First-principles data

| Crystal | Symmetry | Case | Method | Computed largest eigenvalue gap in the neighborhood of the Fermi level [eV] | Computed energy gap between occupied and unoccupied states [eV] | measured |
|---|---|---|---|---|---|---|
| GeSiN₂O | No. 8 | neutral copper interstitial, 30-site supercell | RPBE | 1.716 | 0.000 | - |
| magnesium metasilicate | No. 12 | - | HSE06@PBE | 6.563 | 6.563 | MgSiO3 (enstatite, Pbca): band gap = 8.8 eV (300 K, normal-incidence specular reflectance) |
| wurtzite cadmium sulphide | No. 186 | neutral vacancy on the sulfur sublattice, 36-site supercell | HSE06 | 2.610 | 2.610 | undoped CdS (P63mc): band gap = 2.42 eV (bulk) |
| InGa2Al3As6 | P1 | - | HSE06 | 1.474 | 1.474 | - |